Calculated properties

compound, case, method, normal translational energy of MoF at t = 15.34 fs [eV], normal translational energy of MoF at t = 31.83 fs [eV], normal translational energy of MoF at t = 50.34 fs [eV], normal translational energy of MoF at t = 73.02 fs [eV], normal translational energy of MoF at t = 99.17 fs [eV], normal translational energy of MoF at t = 127.81 fs [eV]
"(100) surface of molybdenum, initially bare, with 1.3 fluorine atoms added per square nanometer", "recoil ejection of MoF from the surface, outward normal recoil on the MoF moiety as a whole, bridging ligands shared with neighbours included, surface coordination 9 Mo-Mo/1 F-Mo, Mo 1.69 Å down from the highest atom, 0.79 nm² surface cell, 0 K, 7.926 eV, one trajectory", r2SCAN molecular dynamics, 6.54, 4.88, 3.65, 2.62, 1.82, 1.22